At the rSCAN level, 3C-SiC (space group F-43m) (+0.8% uniaxial strain along [110]) shows a theoretical band gap E_g of 1.67 eV. Measurements on unstrained SiC (β (cubic, diamond-type), F-43m) find a band gap of 2.2 eV.

According to r²SCAN, Pd2AuInSn (space group P3m1) has a V/N of 19.3 Å3/atom.